{"compound": "F-terminated amorphous SiO2 (4.1 F nm⁻²)", "system": "reaction F* + aniline → NHPh* + HF, 1.45 nm² supercell, gas pressure 10 Pa", "method": "transition-state theory on rev-vdW-DF2//r2SCAN+rVV10", "remark": "not checked against measurements; one patch of a glass that a learned potential made; the slab has a lower form", "Arrhenius activation energy for product desorption into the gas phase at 250 °C [eV]": 0.24, "common logarithm of k_des in s⁻¹ for the volatile product at 250 °C": 12.8}